Calculated properties

| Crystal | System | Theory | Tellurium–nitrogen distance (centre to ligand) [angstrom] | Angle subtended at Te by two N atoms [degrees] |
|---|---|---|---|---|
| gaseous Te(NEtMe)2⁻ | doublet, anion of: bis(ethylmethylamido)tellurium | ωB97X-D3(BJ) | 2.221 | 152 |